First-principles data

According to transition-state theory on HSE06-D3(BJ)//r²SCAN+rVV10, the ligand transfer F* + AlCl2(CH3) → Cl* + AlFCl(CH3), which hands Cl to a top Si atom (originally bonded to 3 O and 1 F) on amorphous-phase SiO2, θ(F) = 4.1 nm⁻² (simulation cell with a 1.45 nm² cross-section parallel to the surface) (remark: r2SCAN+rVV10 missed its lab check on barriers; a higher saddle may lie on the way; one patch of a glass that a learned potential made; the products lie above the transition state; the surface is metastable, as it has a lower form) has a log10 of the rate of crossing the barrier in s⁻¹ (from the gas at 1 Torr, per free site, 150 °C) of -2.4, a log10 of the rate of crossing the barrier in s⁻¹ (from the gas at 1 Torr, per free site, 250 °C) of -1.9, a log10 of the rate of crossing the barrier in s⁻¹ (from the gas at 1 Torr, per free site, 350 °C) of -1.5, a log10 of the rate constant of crossing the barrier in s⁻¹ (from the adsorbed state, 150 °C) of -0.2, a log10 of the rate constant of crossing the barrier in s⁻¹ (from the adsorbed state, 250 °C) of 2.2 and a log10 of the rate constant of crossing the barrier in s⁻¹ (from the adsorbed state, 350 °C) of 3.8.
At the transition-state theory on RPBE//r²SCAN+rVV10 level, the reaction GeH3SiH3(g) → GeH2SiH3* + H* (dissociative adsorption; GeH2SiH3 goes to the Si adatom and H to the Si rest atom) at an adatom and the nearest rest atom (bare Si and bare Si) on clean (111) surface of silicon in its 2×2 adatom reconstruction (cell cross-section 1.54 nm² parallel to the surface) (remark: r2SCAN+rVV10 missed its lab check on barriers) shows a log10 of the rate of crossing the barrier in s⁻¹ (from the gas at 1 Torr, per free site, 400 °C) of -1.7, a log10 of the rate of crossing the barrier in s⁻¹ (from the gas at 1 Torr, per free site, 600 °C) of -0.8, a log10 of the rate of crossing the barrier in s⁻¹ (from the gas at 1 Torr, per free site, 800 °C) of -0.1 and a log10 of the rate of crossing the barrier in s⁻¹ (from the gas at 1 Torr, per free site, 1000 °C) of 0.4.
According to transition-state theory on r²SCAN+rVV10, the etch step (*N)2(*NH)SiH + HCl(g) → (*N)2(*NH)SiCl + H2(g) (HCl replacing H) on Si-H/NH-terminated β-Si3N4(0001) at 6.0 and 6.0 nm⁻² respectively (computational cell spanning 1.50 nm² in the surface plane) (remark: this method missed its lab check on barriers) has a log10 of the rate of crossing the barrier in s⁻¹ (from the gas at 1 Torr, per free site, 25 °C) of -16.8, a log10 of the rate of crossing the barrier in s⁻¹ (from the gas at 1 Torr, per free site, 250 °C) of -8.4, a log10 of the rate of crossing the barrier in s⁻¹ (from the gas at 1 Torr, per free site, 600 °C) of -3.8, a log10 of the rate constant of crossing the barrier in s⁻¹ (from the adsorbed state, 25 °C) of -12.4, a log10 of the rate constant of crossing the barrier in s⁻¹ (from the adsorbed state, 250 °C) of -1.8 and a log10 of the rate constant of crossing the barrier in s⁻¹ (from the adsorbed state, 600 °C) of 3.9.
According to transition-state theory on r²SCAN+rVV10, the reaction AlCH3(g) + H* → AlH(CH3)* (insertion in a surface bond) at a surface Si atom on H/3C-SiC(001)-2×1 (cell cross-section 1.52 nm² parallel to the surface) (remark: not checked against measurements) has a log10 of the rate of crossing the barrier in s⁻¹ (from the gas at 1 Torr, per free site, 1100 °C) of 2.0, a log10 of the rate of crossing the barrier in s⁻¹ (from the gas at 1 Torr, per free site, 1350 °C) of 2.2, a log10 of the rate of crossing the barrier in s⁻¹ (from the gas at 1 Torr, per free site, 1600 °C) of 2.4, a log10 of the rate constant of crossing the barrier in s⁻¹ (from the adsorbed state, 1100 °C) of 10.3, a log10 of the rate constant of crossing the barrier in s⁻¹ (from the adsorbed state, 1350 °C) of 10.7 and a log10 of the rate constant of crossing the barrier in s⁻¹ (from the adsorbed state, 1600 °C) of 11.0.